DFT results

Calculations on VSiC2 in P3m1 (under biaxial strain of -0.8% in the (0001) plane) with PBEsol yield an average volume per atom of 10.7 Å^3/atom.
Calculations on BiTeCl in P6_3mc (under biaxial strain of +2% in the (0001) plane) with PET-MAD-S 1.6+D3(BJ) (machine-learned potential) yield an average volume per atom of 33.3 Å^3/atom.
With PBE, we obtain for GeScSbTe4 in I-4m2 (-0.75% uniaxial deformation along [001]) an average volume per atom of 31.0 Å^3/atom.
With PBE+D3(BJ), we obtain for Ga2SeS in P-6m2 an average volume per atom of 23.2 Å^3/atom.